1. a-InGaZnO4 at a low density of 4.75 g/cm³, Ga atom (bonded to 4 O; to 5 O without the defect; 2.00 Å from the defect) at an O vacancy (charge +2; the missing O was bonded to 1 In and 2 Ga; nearest metals Ga at 1.9 Å, Ga at 2.0 Å, In at 2.4 Å, Ga at 3.3 Å and Ga at 3.5 Å): LAK on r2SCAN geometries (remark: such values missed their lab check; a learned potential made the glass) quadrupole interaction constant C_Q of the ⁷¹Ga nucleus 20.0 MHz